First-principles data

## reaction Ru(Me-amd)2(CO)2* + O* → Ru(Me-amd)2(CO)* + CO2* on Ru(0001), Me-amd: N,N'-dimethylacetamidinate
r²SCAN+rVV10//rev-vdW-DF2 results
remark: this method puts whole depositions too far uphill
surface reaction energy ΔE, each adsorbate in its own cell: -0.03 eV

## wurtzite AlN (P63mc), Sn on Al's site, charge -1, no free-carrier scattering, averaged over directions
r²SCAN + T-matrix and Boltzmann transport results
remark: this method missed its lab check on dopants that give free carriers; the defect's scattering is probably a little low
critical defect concentration for a 10% drop in κL at 300 K: 1.5e+18 cm⁻³
critical defect concentration for a 50% drop in κL at 300 K: 2.8e+19 cm⁻³

## SiH4/β-Mo2N(001) (clean surface), coverage 0.69 per nm², reacted: split into SiH (on Mo) and 3 × H (on Mo), 3 Si-H bonds opened
vdW-DF2 results
remark: the same calculation in r2SCAN+rVV10 missed its lab check; the surface is metastable, as it has a lower form; other products may be lower
reactive chemisorption energy, gas-phase reference (negative = exothermic): -1.60 eV

## P63mc ZnO containing 2.6×10²¹ cm⁻³ of In_Zn substitutional defects (6.25% of Zn sites), periodic array of neutral dopants, at the undoped r2SCAN lattice, no spin-orbit coupling
HSE06 on r²SCAN geometries results
remark: not checked against measurements
Fermi level position above the conduction band edge of the undoped host in the rigid-band approximation (RBA) at the same electron count: 1.760 eV
rigid-band DOS at EF of the host at the same n-type carrier concentration: 3.1e+21 per eV per cm³

## amorphous Ga-Zn-O with Ga:Zn = 1:2, O atom (bonded to 1 Ga and 2 Zn at 1.83 to 1.97 Å), defect-free, quenched sample 1
r²SCAN results
remark: such values missed their lab check; a learned potential made the glass
¹⁷O quadrupole coupling C_Q (eQV_zz/h): 3.77 MHz
electric field gradient asymmetry parameter: 0.65

## cubic aluminium (No. 225), in tension along [110], other stresses relaxed
r²SCAN results
lateral strain ε_lat normal to the plane containing the load axis and [001] at 15% longitudinal tensile strain: -2.3 %
lateral strain ε_lat normal to the plane containing the load axis and [001] at 17.5% longitudinal tensile strain: -2.6 %

## low-density a-InGaZnO4 model with ρ = 5.24 g·cm⁻³, O atom (bonded to 2 In and 2 Zn; 3.67 Å from the defect) (the higher in coupling of 2 such) at interstitial H (charge +1; as a hydroxyl; nearest metals Zn at 2.5 Å, Zn at 2.5 Å, In at 2.8 Å, In at 2.8 Å and Ga at 2.9 Å)
HSE06 on r²SCAN geometries results
remark: such values missed their lab check; a learned potential made the glass; includes a lasting rearrangement of the glass
¹⁷O quadrupole coupling C_Q (eQV_zz/h): 2.79 MHz

## the gas-phase dissociative electron attachment e⁻ + C(OH) → C⁻ + OH
r²SCAN-D4//ωB97X-D3(BJ) results
remark: not checked against measurements
thermochemical threshold at 0 K: 4.07 eV

## gas-phase dissociation SiH(OMe) → Si(OMe) + H
B2GP-PLYP-D3(BJ)//ωB97X-D3(BJ) results
remark: not checked against measurements
bond dissociation energy at 0 K: 3.08 eV

## a 4-atom Mo cluster on hydroxylated α-Al2O3(0001), with 15.3 bridging OH per nm², lowest form found, unreacted with the surface
rev-vdW-DF2 results
remark: the same calculation in r2SCAN+rVV10 missed its lab check; rests on an intact structure that is metastable against reacting with the surface
binding energy per atom relative to isolated adatoms (positive = bound): 2.88 eV
detachment energy of one atom to an isolated adatom: 3.95 eV

## dicobalt hexacarbonyl tert-butylacetylene adsorbed on Si(100)-(2×1), with one OH and one H on each dimer, and every OH on the same side of the row, coverage 0.42 per nm², intact
ωB97M-V//r²SCAN+rVV10 results
remark: not checked against measurements
adsorption energy (negative if bound): -0.81 eV

## hexagonal carborundum (No. 186), (0001) 1SSF(3,1), 4H polytype, Zhdanov numbers counted towards the Si face, under 3% tensile strain along the plane's normal, counting the work against that constant stress
PBEsol on r²SCAN geometries results
remark: not checked against measurements
fault energy per unit area: 15.1 mJ/m²

## a-Si3N4 surface bearing 4.3 NH2 groups and 4.3 NH groups per nm², reaction [C2H3O2]* + Hf(OtBu)4 → OtBu* + [C2H3O2]Hf(OtBu)3 (Hf(OtBu)4 = tetrakis(tert-butoxo)hafnium) at a full inhibitor layer of acetic acid (bound by AcOH + NH2* → C2H3O2* + NH3; 4.3 per nm²), less one molecule per cell,, 1.16 nm² cell
r²SCAN+rVV10 results
remark: not checked against measurements; its edge-sharing tetrahedra may be unusually reactive; one patch of a glass that a learned potential made; the slab has a lower form
reaction energy to the adsorbed products, relative to the separated reactants: -1.02 eV
overall reaction energy, separated reactants to separated products: -0.47 eV

## clean (100) surface of TiN, O atom (bonded to H and C, and to Ti of the surface; donating an H bond to O) of intact adsorbed acetylacetone (enol), coverage 0.86 per nm²
RPBE ΔSCF on r²SCAN+rVV10 geometries results
remark: its lab check passed, but had no case like this
O 1s XPS peak position on a Fermi-referenced binding-energy scale calibrated with one measured line: 532.68 eV

## defect-free freestanding 1H-MoS2 monolayer with one Ne atom on it
transition-state theory on HSE06-D3(BJ) on r²SCAN+rVV10 geometries results
remark: not checked against measurements; rough, by a factor of ten or more; no tunnelling
log10 of the number of permeation-barrier crossings per pore per second from feed gas at 1 bar and 25 °C: -138.6
log10 of the number of permeation-barrier crossings per pore per second from feed gas at 1 bar and 400 °C: -58.1

## gas-phase silylation reaction TaF5 + Si2Cl6 → Ta(SiCl3)F4 + SiCl3F
transition-state theory with Eckart tunneling on ωB97M-V//ωB97X-D3(BJ) results
remark: not checked against measurements
log10 k at 100 °C (high-pressure limit, k in cm³ molecule⁻¹ s⁻¹): -32.6
log10 k at 200 °C (high-pressure limit, k in cm³ molecule⁻¹ s⁻¹): -29.0
log10 k at 300 °C (high-pressure limit, k in cm³ molecule⁻¹ s⁻¹): -26.6
log10 k at 400 °C (high-pressure limit, k in cm³ molecule⁻¹ s⁻¹): -24.8

## LiTaO3 (R3c), LiNbO3-type structure, in shear on (0001) along [2-1-10], other stresses relaxed
r²SCAN results
volume strain εV under 1.4% applied shear strain: 0.0 %
volume strain εV under 3.5% applied shear strain: 0.1 %
volume strain εV under 7% applied shear strain: 0.5 %
volume strain εV under 10.5% applied shear strain: 1.3 %
volume strain εV under 12.2% applied shear strain: 1.9 %
volume strain εV under 14% applied shear strain: 2.8 %

## orthorhombic titanium disilicide (No. 70), migration of a lattice Si atom into a neighboring V_Si site, 2.52 Å jump with fractional vector 0.25, 0.07, 0.25, with a the shortest axis and c the longest
RPBE + a wind-force scattering model results
remark: the same calculation in r2SCAN missed its lab check; its sign is often wrong in transition metals
electron-wind coefficient K = Z*_wind ρ for current along the jump (negative for a push along the electron flow): -43 μΩ·cm

## amorphous In-Zn-O with In:Zn = 1:2, O atom (bonded to 2 In and 2 Zn; 2.68 Å from the defect) at interstitial H (charge -1; as H on metal; nearest metals Zn at 1.6 Å, Zn at 1.8 Å, Zn at 2.3 Å, Zn at 3.1 Å and In at 3.3 Å)
HSE06 on r²SCAN geometries results
remark: such values missed their lab check; a learned potential made the glass; usually not the lowest form at this charge; includes a lasting rearrangement of the glass
¹⁷O quadrupole coupling C_Q (eQV_zz/h): 3.20 MHz

## gallium monoarsenide, vacancy-mediated Si diffusion on the Ga sublattice, path: the lowest for long-range travel, charge -2
HSE results
activation energy for migration: 2.55 eV

## interstitial In in amorphous TaN, relaxed from the largest voids, mean over sites
r²SCAN results
remark: a learned potential made the glass
net Bader charge on In at the saddle point of the lowest-barrier jump: 0.34 e
Bader volume of In at the transition state of the easiest hop: 19.1 Å³
magnetic moment on In at the transition state for the lowest-energy-barrier hop: 0.0 μ_B
first-neighbor distance of In at the saddle of the hop with the lowest activation energy: 2.18 Å

## T′-La2PdO4, r2SCAN structure
LAK + Boltzmann transport with a constant relaxation time results
remark: the same calculation in r2SCAN missed its lab check on Hall coefficients for a constant mean free path; it has a gap, or nearly one, in some functional, so may be no metal; the mean Hall coefficient's sign depends on the scattering that is assumed; may not be converged; so anisotropic that a polycrystal's value can lie far from the mean; numerically unsure, as it hardly conducts in one direction
low-field ordinary Hall constant at 295 K for a field applied along the a direction (positive if hole-like): 2.03 ×10⁻¹⁰ m³/C
ordinary part of the weak-field Hall coefficient at 295 K for H//c (RH < 0 if electron-like): -58.3 ×10⁻¹⁰ m³/C
orientationally averaged weak-field ordinary Hall coefficient at 295 K: -18.1 ×10⁻¹⁰ m³/C

## amorphous In-Zn oxide (In:Zn = 1:1), O atom (bonded to 3 In and 1 Zn; 2.89 Å from the defect) at an O vacancy holding two H (charge 0; as two H on metals; the missing O was bonded to 4 In; nearest metals In at 2.1 Å, In at 2.1 Å, In at 2.3 Å, In at 2.5 Å and In at 3.5 Å)
r²SCAN results
remark: not checked against measurements; a learned potential made the glass; includes a lasting rearrangement of the glass; with the core hole its sign may differ
initial-state O 1s core-level binding energy shift relative to the O average in the defect-free film: 0.34 eV
O 1s binding energy shift without final-state effects, relative to the same atom in the absence of the defect: -0.01 eV

## a-MoO3 with 4.1 OH/nm² (Mo native oxide model), reaction O-[C3H9Si]* + Hf(NMe2)4 → O-Hf(NMe2)3* + [C3H9Si]NMe2 (Hf(NMe2)4 = tetrakis(dimethylamido)hafnium) at a full inhibitor layer of (dimethylamino)trimethylsilane (bound by SiMe3(NMe2) + H* → SiC3H9* + C2H7N; 2.7 per nm²), 1.46 nm² cell, gas at 10 Pa
transition-state theory on HSE06-D3(BJ)//r²SCAN+rVV10 results
remark: not checked against measurements; a structure isn't fully relaxed; from a constrained structure, not a true saddle; one patch of a glass that a learned potential made; with estimated vibrations
log10 of the surface reaction rate constant relative to the adsorbed state, k in s⁻¹, T = 250 °C: -12.9

## C dangling bond back-bonded to three Si atoms near the interface of SiO2 on the polar faces of 4H-SiC (model 4), 0.9 Å into the 4H-SiC from interface 2, the C face, (000-1), of 4H-SiC against SiO2
HSE results
remark: one site in one model
spin-only total magnetic moment of the supercell, charge state -1: 0.00 μ_B
distance from the C atom to its nearest bonded neighbor, Si, in the -1 charge state: 1.8 Å
IAO charge on the carbon atom (q = -1): -1.20 e

## gaseous TaCl3(OtBu)⁺, singlet, cation of: (tert-butoxo)trichlorotantalum
ωB97X-D3(BJ) results
Hirshfeld charge on Ta: 0.81 e
Hirshfeld (stockholder) charge of each Cl atom: 0.00 e
Hirshfeld charge on the tert-butoxide ligand: 0.20 e

## α-quartz silicon(IV) oxide (No. 154), interstitial H neighboring a vacancy on the Si sublattice, charge -2, spin 1/2, about C1 symmetry, nucleus: Si with 4 O at 1.58 to 1.64 Å, 3.71 Å from the atom with the most spin
DD-PBE0 on HSE06 geometries results
remark: the isotropic part lacks core polarization
isotropic hyperfine constant a(²⁹Si): -11.7 MHz
anisotropic part b of the silicon-29 hyperfine interaction (where A∥ = a + 2b): -1.38 MHz

## HfO2(001) (monoclinic, aminated, 3.8 bridging NH2 + 3.8 bridging OH per nm²), C atom (in C5H7O2; bonded to 3 H and C; one of 2 alike) of reacted acetylacetone (enol) (split into C5H7O2 (on Hf) and H (on N)), coverage 0.95 per nm²
r²SCAN ΔSCF on r²SCAN+rVV10 geometries results
remark: its lab check passed, but had no case like this; the surface is metastable, as it has a lower form; other products may be lower
C 1s XPS binding energy referred to the vacuum level of the surface before adsorption and calibrated to a single measured peak: 290.03 eV

## pristine Co(0001), reaction Mo(C6H6)2 → C12H11Mo* + H* (by C-H scission), 0.84 nm² cell
r²SCAN+rVV10 results
remark: not checked against measurements; a structure isn't fully relaxed
energy change from isolated reactants to adsorbed products, surface annealed: -2.02 eV

## splitting of CH2CCH* into co-products CH2C* and CH* on the (111) face of copper
harmonic transition-state theory on r²SCAN+rVV10//rev-vdW-DF2 results
remark: the same calculation in rev-vdW-DF2 missed its lab check on barriers
log10 of the rate constant of the forward reaction in s⁻¹ at 200 °C: -4.8
log10 of the rate constant of the forward reaction in s⁻¹ at 300 °C: -1.8
log10 of the rate constant of the forward reaction in s⁻¹ at 400 °C: 0.3
log10 kb (s⁻¹ per site, unit coverages) at 300 °C: 9.6

## O atom loss from gaseous IrOF2 to form IrF2
B2GP-PLYP-D3(BJ)//ωB97X-D3(BJ) results
remark: not checked against measurements; includes a large, rough spin-orbit shift
bond dissociation energy at 0 K: 4.42 eV

## gas-phase ligand-exchange reaction RhCl(PF3)2 + Zn(C2H5)2 → Rh(C2H5)(PF3)2 + Zn(C2H5)Cl
ωB97X-D3(BJ) results
length of the first reactant's rhodium–chlorine bond undergoing reaction: 2.26 Å
Mayer bond order of the reacting Rh-Cl bond in the first reactant: 0.86
Hirshfeld atomic charge on rhodium in reactant 1: 0.13 e
Zn–C interatomic distance for the bond undergoing reaction in the second reactant: 1.96 Å
second-reactant Mayer bond order for the Zn–C bond that undergoes reaction: 0.97
Hirshfeld charge of the zinc atom in the second reactant: 0.48 e